Al6CuIr [P-6m2, #187], at a pressure of 6 GPa
functional: PET-OMat-S (machine-learned potential)
volume: 14.9 Å³ per atom